Au substituting for Si at the Σ5 (210)[001] symmetric tilt grain boundary in diamond-cubic Si, substituting for Si 3.0 Å from the boundary plane, charge 0, one solute atom per 0.99 nm²
functional: r2SCAN
remark: not checked against measurements
segregation energy ΔE_seg from a bulk Si substitutional site (negative if bound): -0.24 eV